Formula & Symmetry & Functional & Remark & Electron effective mass [m0] \\
\hline
Al2 Ga1 Se3 & C2/m, no. 12 & r2SCAN+D3(BJ) & doubtful & 0.56 \\
ordered YGaI0.5Cl3.5 & P1, no. 1 & r2SCAN+rVV10 & doubtful & 1.45 \\